evGW@r2SCAN run on Zn2SrK2S4 (C2/m) finished: calculated smallest direct gap = 4.472 eV
GGA-PBEsol run on ordered Ge0.5Si0.5O2 (P-42_1m), -1.6% biaxial strain parallel to (100) finished: energy relative to the unstrained cell = 6.908 meV/atom, mean in-plane stress, positive in tension = -7.696 GPa
HLE16 run on CuNbO3 (P21/c) finished: onset of strong absorption (10 per μm) = 1.532 eV, reflectance at 589 nm = 32.72 %, refractive index at 589 nm = 3.010, extinction coefficient at 589 nm = 1.348, refractive index at 193 nm = 1.290, extinction coefficient at 193 nm = 1.165
rVV10 run on beta-KrF2, P = 4 GPa finished: volume = 17.2 Å³ per atom
DFT-LDA run on Ga4B3As7 (R3m) (remark: doubtful: it includes the strain energy of another functional's geometry) finished: formation energy = -0.01 eV per atom
HISS run on Ge13SiC2 (Cm), -3% uniaxial strain along [001] (remark: doubtful: the k-points may have missed a band edge, or a crossing of bands) finished: calculated band gap = 0.22 eV
GGA-PBEsol run on Al4N3P (R3m) finished: lowest optical phonon at the zone centre (negative if imaginary) = 95.59 cm⁻¹, reflectance at 589 nm = 8.688 %, refractive index at 589 nm = 1.762, extinction coefficient at 589 nm = 0.300, refractive index at 193 nm = 2.428, extinction coefficient at 193 nm = 2.127
LDA (VWN) run on Ni3Fe2Mn5 (P4/mmm) finished: calculated band gap = 0.00 eV
HSE run on AuPd2Te6 (P-31m), +2.4% biaxial strain parallel to (0001) finished: calculated band gap = 0.00 eV
r²SCAN run on Ni5CoFe (Imm2) finished: density of states within about 0.2 eV of the Fermi level = 0.996 states/eV per atom, spin polarisation near the Fermi level = -71.13 %, largest spin moment on one atom = 2.876 μB
TM run on TaSi3C4 (Amm2), P = 12 GPa finished: density of states within about 0.2 eV of the Fermi level = 0.260 states/eV per atom
AM05 run on Mg2Y3Sn (P-3m1), +2.4% biaxial strain in the (0001) plane finished: density of states within about 0.2 eV of the Fermi level = 0.759 states/eV per atom
GGA-PBEsol run on 21R-SiC (R3m) finished: electron effective mass = 0.50 electron masses; vs measured: SiC (phase not stated): electron mass 0.6 m_e
HSE06@PBE run on Ta2NaLiS6 (Amm2) finished: calculated band gap = 2.44 eV
GGA-PBEsol run on AlMn2 (P-62m) finished: density of states within about 0.2 eV of the Fermi level = 1.390 states/eV per atom, spin polarisation near the Fermi level = 54.34 %, largest spin moment on one atom = 1.430 μB
PET-OMAD-S (machine-learned potential) run on YZn2Ga (Cmcm) finished: shear modulus (Hill average) = 51.53 GPa, Young's modulus (Hill average) = 127.0 GPa, Poisson's ratio (Hill average) = 0.232, longitudinal speed of sound in a polycrystal = 4.661 km/s, transverse speed of sound in a polycrystal = 2.753 km/s, elastic Debye temperature = 348.6 K
HSE run on La3Pd4Hg4 (Immm) finished: density of states within about 0.4 eV of the Fermi level = 0.451 states/eV per atom
HSE run on ZnTe (P6_422), P = 8 GPa finished: electron effective mass = 0.24 electron masses; vs measured: ZnTe (F-43m) at ambient pressure: electron mass 0.12 m_e (weighted average over directions)
GGA-PBEsol run on Co8Nb (I4/mmm) finished: formation energy = 0.00 eV per atom
r²SCAN run on WRh2MnO8 (Cmmm), -3.6% biaxial strain parallel to (100) finished: magnetic moment = 0.27 μB per atom
HSE run on Ba2AgIn4Al3 (P-4m2) finished: formation energy = -0.35 eV per atom
r2SCAN+rVV10 run on Ta4C3 (R-3m), same cell size and shape as Hf4C3 finished: calculated band gap = 0.00 eV
r²SCAN run on TiAl2MnO6 (R3), +0.5% biaxial strain parallel to (0001) (remark: not the ground state) finished: magnetic moment = 0.50 μB per atom
GW (G0W0 from r2SCAN) run on La2PbI2 (R-3m), +0.5% biaxial strain in the (001) plane finished: calculated smallest direct gap = 0.949 eV, median energy of the optical transitions = 2.553 eV